DFT results

AlB₂P₃ (space group #156), -0.5% [0001] uniaxial strain; PW91 (remark: doubtful: the gap is so narrow that the bands may be inverted); direction-averaged hole mass mh (harmonic mean): 0.367 m₀
ordered CuAl₀.₅Ga₀.₅O₂ (space group #164); PBE (remark: doubtful); direction-averaged hole mass mh (harmonic mean): 4.095 m₀